First-principles data

We ran PET-OMAD-S+D3(BJ) (machine-learned potential) on SnCs<sub>2</sub>Cl<sub>2</sub>I<sub>2</sub> [I4/mmm] (+1.6% biaxial strain in the (100) plane) and found that its strain-induced change in total energy is 2.501 meV/atom and its ⟨σ<sub>∥</sub>⟩ (tension positive) is 0.617 GPa.

When ZrRuFeSn [F-43m] (+2.4% uniaxial strain along [110]) is calculated with MACE-MPA-0 (machine-learned potential), the strain-induced change in total energy is 6.498 meV/atom and the σ<sub>uniaxial</sub> (tensile > 0) is 5.331 GPa.

When W [Im-3m] (+2.25% uniaxial strain along [110], other dimensions held) is calculated with spline MEAM (force field), the strain-induced change in total energy is 12.67 meV/atom and the σ<sub>uniaxial</sub> (tensile > 0) is 10.79 GPa.

We ran r2SCAN on Pb<sub>5</sub>SrTe<sub>6</sub> [C2/m] (+1.5% biaxial strain in the (010) plane) and found that its strain-induced change in total energy is 3.746 meV/atom and its ⟨σ<sub>∥</sub>⟩ (tension positive) is 1.103 GPa.

When SnCdO<sub>3</sub> [P2<sub>1</sub>/m] (-2.25% uniaxial strain along [010], other dimensions held) is calculated with MACE-MPA-0 (machine-learned potential), the strain-induced change in total energy is 4.515 meV/atom and the σ<sub>uniaxial</sub> (tensile > 0) is -4.236 GPa.

When Al<sub>5</sub>In<sub>2</sub>P<sub>3</sub>As<sub>4</sub> [R3m] (-1.5% uniaxial strain along [0001]) is calculated with r2SCAN, the strain-induced change in total energy is 2.219 meV/atom and the σ<sub>uniaxial</sub> (tensile > 0) is -2.027 GPa.

We ran r²SCAN+D3(BJ) on orthorhombic KCN [Pmmn] (+4.5% shear strain between [001] and [100]) and found that its strain-induced change in total energy is 0.531 meV/atom and its τ is 0.194 GPa.

When Ge2SeTe [R3m] (+3% uniaxial strain along [1-100], other dimensions held) is calculated with r²SCAN+rVV10, the strain-induced change in total energy is 5.444 meV/atom and the σ<sub>uniaxial</sub> (tensile > 0) is 2.095 GPa.